Simulation summary

Ca$_6$PdZn$_5$ [Cmmm] was studied in r2SCAN, where its single-crystal elastic constant C44 equals 26.3 GPa, its single-crystal elastic constant C55 equals 26.5 GPa and its single-crystal elastic constant C66 equals 14.8 GPa.